ensemble Monte Carlo (on r²SCAN's valleys corrected by HSE06, with an input set by hand) gives Au2CaO4 in I41/a (bands: hse06, direction: fastest, kelvin: 300, field: 300, length: 50, mass: 1.0) (remark: with an input chosen by hand) an electron drift velocity at 300 kV/cm of 0.44 10⁷ cm/s, an average electron energy at 300 kV/cm of 0.058 eV, an average electron transit velocity for the first 50 nm traveled in a 300 kV/cm field of 0.431 10⁷ cm/s and a μe along the field (Monte Carlo) of 21 cm²/(V s).
ensemble Monte Carlo (on r²SCAN's valleys corrected by HSE06) predicts that pyrochlore Ti2Lu2O7 (remark: with imaginary phonons left out) has an electron drift velocity at 300 kV/cm of 0.48 10⁷ cm/s.